First-principles data

When an In atom (bonded to 6 O at 2.11 to 2.38 Å) in amorphous In-Ga oxide (In:Ga = 2:1) (defect-free, quenched sample 7) is calculated with LAK on r2SCAN geometries (remark: such values missed their lab check, which had only other elements; a learned potential made the glass), the quadrupole coupling C_Q of ¹¹⁵In is 273 MHz.

When an In atom (bonded to 4 O and 1 H; to 5 O without the defect; 2.17 Å from the defect) at an O vacancy holding two H (charge +2; as one H on metal and a hydroxyl; the missing O was bonded to 1 In, 1 Ga and 1 Zn; nearest metals Ga at 1.7 Å, In at 2.3 Å, Zn at 2.4 Å, In at 3.3 Å and Zn at 3.4 Å) in non-crystalline In–Ga–Zn oxide with [In]:[Ga]:[Zn] = 2:1:2 is calculated with LAK on r2SCAN geometries (remark: such values missed their lab check, which had only other elements; a learned potential made the glass), the quadrupole coupling C_Q of ¹¹⁵In is -262 MHz.

When an In atom (with a share of the trapped electrons; neighbours O at 2.13, 2.17, 2.31 and 2.51 Å; nearest metal In at 2.84 Å; 1.59 Å from the defect) at an O vacancy holding one H (charge -1; as H on metal; the missing O was bonded to 2 In and 2 Zn; nearest metals In at 1.6 Å, In at 2.0 Å, Zn at 2.1 Å, Zn at 3.2 Å and Zn at 3.5 Å) in non-crystalline In–Ga–Zn oxide with [In]:[Ga]:[Zn] = 5:1:3 is calculated with r2SCAN (remark: such values missed their lab check, which had only other elements; a learned potential made the glass; metals trap two of the electrons, and in HSE06 such forms are almost never as stable as charge +1), the quadrupole coupling C_Q of ¹¹⁵In is 279 MHz and the field-gradient asymmetry η is 0.74.

We ran LAK on r2SCAN geometries on an In atom (bonded to 6 O; 2.88 Å from the defect) at interstitial H (charge -1; as a hydroxyl; nearest metals Zn at 2.5 Å, Zn at 2.6 Å, In at 2.7 Å, In at 2.8 Å and In at 2.9 Å) in amorphous In-Zn oxide (In:Zn = 2:1) (remark: such values missed their lab check, which had only other elements; a learned potential made the glass; metals trap two of the electrons, and in HSE06 such forms are almost never as stable as charge +1; includes a lasting rearrangement of the glass) and found that its quadrupole coupling C_Q of ¹¹⁵In is -188 MHz.

When an In atom (bonded to 6 O at 2.07 to 2.53 Å) in a-InGaO (In:Ga = 3:1) (non-defective cell, melt-quench realization 6) is calculated with LAK on r2SCAN geometries (remark: such values missed their lab check, which had only other elements; a learned potential made the glass; the sign means little, as η is near 1), the quadrupole coupling C_Q of ¹¹⁵In is -173 MHz.

We ran HSE06 on r2SCAN geometries on an In atom (bonded to 6 O; 3.91 Å from the defect) at interstitial H (charge -1; as H on metal; nearest metals Zn at 1.6 Å, In at 1.9 Å, In at 3.1 Å, In at 3.3 Å and Zn at 3.5 Å) in non-crystalline In–Ga–Zn oxide with [In]:[Ga]:[Zn] = 2:1:3 (remark: such values missed their lab check, which had only other elements; a learned potential made the glass; usually not the lowest form at this charge; the sign means little, as η is near 1) and found that its quadrupole coupling C_Q of ¹¹⁵In is -200 MHz.

When an In atom (bonded to 5 O and 1 H; to 6 O without the defect; 1.91 Å from the defect) at an O vacancy with one H 3.6 Å away (charge -1; as H on metal; the missing O was bonded to 2 In and 1 Zn; the metals nearest to the vacant site are In at 1.6 Å, In at 2.1 Å, In at 2.2 Å, Zn at 2.6 Å and Zn at 3.1 Å) in non-crystalline In–Ga–Zn oxide with [In]:[Ga]:[Zn] = 3:1:1 is calculated with LAK on r2SCAN geometries (remark: such values missed their lab check, which had only other elements; a learned potential made the glass; it may ionize in a larger cell; metals trap two of the electrons, and in HSE06 such forms are almost never as stable as charge +1), the quadrupole coupling C_Q of ¹¹⁵In is 285 MHz.

We ran LAK on r2SCAN geometries on an In atom (bonded to 6 O at 2.08 to 2.31 Å) in a-InZnO (In:Zn = 5:1) (non-defective cell, melt-quench realization 6) (remark: such values missed their lab check, which had only other elements; a learned potential made the glass) and found that its quadrupole coupling C_Q of ¹¹⁵In is -289 MHz.

We ran r2SCAN on an In atom (bonded to 6 O; 3.97 Å from the defect) at interstitial H (charge -1; as a hydroxyl; nearest metals In at 2.5 Å, In at 2.7 Å, In at 2.8 Å, Ga at 2.8 Å and Ga at 2.9 Å) in non-crystalline In–Ga–Zn oxide with [In]:[Ga]:[Zn] = 10:1:1 (remark: such values missed their lab check, which had only other elements; a learned potential made the glass; it may ionize in a larger cell; metals trap two of the electrons, and in HSE06 such forms are almost never as stable as charge +1) and found that its quadrupole coupling C_Q of ¹¹⁵In is -196 MHz and its field-gradient asymmetry η is 0.25.

We ran r2SCAN on an In atom (bonded to 6 O; 3.88 Å from the defect) at an O vacancy holding one H (charge +1; as H on metal; the missing O was bonded to 1 In and 2 Ga; nearest metals Ga at 1.9 Å, In at 2.2 Å, Ga at 2.4 Å, Ga at 2.9 Å and Ga at 3.5 Å) in amorphous In-Ga oxide (In:Ga = 1:1) (remark: such values missed their lab check, which had only other elements; a learned potential made the glass) and found that its quadrupole coupling C_Q of ¹¹⁵In is 233 MHz and its field-gradient asymmetry η is 0.13.

We ran LAK on r2SCAN geometries on an In atom (with a share of the trapped electrons; neighbours O at 2.14, 2.22 and 2.29 Å; nearest metal In at 2.98 Å; 1.41 Å from the defect) at an O vacancy (charge 0; the missing O was bonded to 2 In and 1 Ga; nearest metals In at 1.4 Å, In at 2.3 Å, Ga at 2.4 Å, In at 3.1 Å and Zn at 3.2 Å) in InGaZnO4 quenched into the amorphous state at 3 K ps⁻¹ (remark: such values missed their lab check, which had only other elements; a learned potential made the glass) and found that its quadrupole coupling C_Q of ¹¹⁵In is 319 MHz and its field-gradient asymmetry η is 0.40.

We ran LAK on r2SCAN geometries on an In atom (bonded to 5 O; to 4 O without the defect; 2.58 Å from the defect) at an O vacancy holding two H (charge +2; as one H on metal and a hydroxyl; the missing O was bonded to 1 In and 2 Ga; nearest metals Ga at 1.9 Å, In at 1.9 Å, Ga at 3.1 Å, Ga at 3.2 Å and Ga at 3.6 Å) in amorphous In-Ga-Zn oxide (In:Ga:Zn = 2:3:1) (remark: such values missed their lab check, which had only other elements; a learned potential made the glass; includes a lasting rearrangement of the glass) and found that its quadrupole coupling C_Q of ¹¹⁵In is -222 MHz.

We ran LAK on r2SCAN geometries on an In atom (bonded to 6 O at 2.11 to 2.56 Å) in amorphous In-Ga-Zn oxide (In:Ga:Zn = 3:2:1) (defect-free, quenched sample 3) (remark: such values missed their lab check, which had only other elements; a learned potential made the glass) and found that its quadrupole coupling C_Q of ¹¹⁵In is 97 MHz.

We ran r2SCAN on an In atom (bonded to 4 O; to 5 O without the defect; 3.81 Å from the defect) at an O vacancy (charge +2; the missing O was bonded to 3 In and 1 Zn; nearest metals In at 2.0 Å, Zn at 2.2 Å, In at 2.4 Å, In at 2.5 Å and In at 3.5 Å) in a-InZnO (In:Zn = 1:1) (remark: such values missed their lab check, which had only other elements; a learned potential made the glass) and found that its quadrupole coupling C_Q of ¹¹⁵In is -326 MHz and its field-gradient asymmetry η is 0.48.

We ran r2SCAN on an In atom (bonded to 5 O; 3.16 Å from the defect) at interstitial H (charge +1; as a hydroxyl; nearest metals Zn at 2.4 Å, Zn at 2.5 Å, In at 2.7 Å, In at 2.7 Å and Zn at 3.0 Å) in amorphous In-Zn oxide (In:Zn = 1:2) (remark: such values missed their lab check, which had only other elements; a learned potential made the glass) and found that its quadrupole coupling C_Q of ¹¹⁵In is -132 MHz and its field-gradient asymmetry η is 0.83.

We ran HSE06 on r2SCAN geometries on an In atom (neighbours O at 2.06, 2.18, 2.20, 2.20 and 2.55 Å; H at 1.87 Å; nearest metal In at 3.14 Å; 1.87 Å from the defect) at an O vacancy holding two H (charge 0; as two H on metals; the missing O was bonded to 4 In; nearest metals In at 2.1 Å, In at 2.2 Å, In at 2.3 Å, In at 2.4 Å and Ga at 3.2 Å) in non-crystalline In–Ga–Zn oxide with [In]:[Ga]:[Zn] = 4:1:1 (remark: such values missed their lab check, which had only other elements; a learned potential made the glass) and found that its quadrupole coupling C_Q of ¹¹⁵In is 248 MHz and its field-gradient asymmetry η is 0.44.

We ran r2SCAN on an In atom (bonded to 6 O; 3.91 Å from the defect) at interstitial H (charge -1; as H on metal; nearest metals In at 2.0 Å, In at 2.1 Å, In at 2.4 Å, In at 2.8 Å and In at 3.3 Å) in amorphous In2O3 (remark: such values missed their lab check, which had only other elements; a learned potential made the glass; usually not the lowest form at this charge) and found that its quadrupole coupling C_Q of ¹¹⁵In is 191 MHz and its field-gradient asymmetry η is 0.43.

We ran LAK on r2SCAN geometries on an In atom (bonded to 6 O; 2.78 Å from the defect) at interstitial H (charge +1; as a hydroxyl; nearest metals In at 2.6 Å, Zn at 2.7 Å, In at 2.8 Å, In at 2.8 Å and Ga at 2.9 Å) in non-crystalline In–Ga–Zn oxide with [In]:[Ga]:[Zn] = 5:1:6 (remark: such values missed their lab check, which had only other elements; a learned potential made the glass; the sign means little, as η is near 1) and found that its quadrupole coupling C_Q of ¹¹⁵In is 213 MHz.

We ran r2SCAN on an In atom (bonded to 5 O; 2.83 Å from the defect) at interstitial H (charge +1; as a hydroxyl; nearest metals Ga at 2.5 Å, Zn at 2.6 Å, Ga at 2.7 Å, In at 2.7 Å and In at 2.8 Å) in amorphous In-Ga-Zn oxide (In:Ga:Zn = 1:1:2) (remark: such values missed their lab check, which had only other elements; a learned potential made the glass; includes a lasting rearrangement of the glass) and found that its quadrupole coupling C_Q of ¹¹⁵In is 222 MHz and its field-gradient asymmetry η is 0.73.

We ran LAK on r2SCAN geometries on an In atom (with a share of the trapped electrons; neighbours O at 2.13, 2.18, 2.23, 2.25 and 2.55 Å; nearest metal In at 2.86 Å; 4.11 Å from the defect) at an O vacancy holding one H (charge -1; as H on metal; the missing O was bonded to 3 Ga; nearest metals Ga at 1.9 Å, Ga at 2.1 Å, Ga at 2.4 Å, Ga at 2.7 Å and Ga at 3.4 Å) in a-InGaO (In:Ga = 1:2) (remark: such values missed their lab check, which had only other elements; a learned potential made the glass; it may ionize in a larger cell; metals trap two of the electrons, and in HSE06 such forms are almost never as stable as charge +1) and found that its quadrupole coupling C_Q of ¹¹⁵In is 320 MHz and its field-gradient asymmetry η is 0.15.

We ran LAK on r2SCAN geometries on an In atom (bonded to 4 O and 1 H; to 5 O without the defect; 1.89 Å from the defect) at an O vacancy holding two H (charge 0; as two H on metals; the missing O was bonded to 2 In and 2 Zn; nearest metals In at 2.0 Å, Zn at 2.1 Å, Zn at 2.2 Å, In at 2.9 Å and Ga at 3.1 Å) in non-crystalline In–Ga–Zn oxide with [In]:[Ga]:[Zn] = 1:1:4 (remark: such values missed their lab check, which had only other elements; a learned potential made the glass) and found that its quadrupole coupling C_Q of ¹¹⁵In is 170 MHz.